Computed values

r2SCAN run on NiNbP [Pnma, orthorhombic] finished: rms displacement of P along the a axis at 298 K = 0.060 Å, root mean square displacement (RMSD) of P along the crystallographic b axis at 298 K = 0.058 Å, u_rms of P along c at 298 K = 0.067 Å
r²SCAN+U run on WTaCa2O6 [P21/c, monoclinic] finished: rms displacement of W along the a axis at 298 K = 0.053 Å, root mean square displacement (RMSD) of W along the crystallographic b axis at 298 K = 0.051 Å, u_rms of W along c at 298 K = 0.053 Å, rms displacement of O along the a axis at 298 K = 0.081 Å, root mean square displacement (RMSD) of O along the crystallographic b axis at 298 K = 0.081 Å, u_rms of O along c at 298 K = 0.084 Å